DFT results

| Compound | Case | Theory | Remark | Result |
|---|---|---|---|---|
| Pd_n cluster (n = 3) on silylated α-cristobalite SiO2(101) (OSiMe3 coverage 2.4 nm⁻², OH coverage 2.4 nm⁻²) | - | r²SCAN+rVV10 | this method missed its lab check; reactions weren't searched for, so a lower one may exist | relative energy of the surface-bond-cleaving geometry versus the lowest-lying intact geometry -0.61 eV |
| amorphous Zn2SiO4 | reaction Zn-O + H2 → Zn-H + H-O of one molecule with one Zn-O bond, at one 3.36 Å bond picked for a low transition state, with the attacked Zn bonded to 3 O, and the leaving O to 1 Si and 2 Zn at angles of 65°, 113° and 139° to the bond | r²SCAN+rVV10 | a learned potential made the glass; reducing the cations instead may be far more favourable; the attacked bond doesn't fully break | calculated HOMO–LUMO gap of the product cell at Γ 2.77 eV |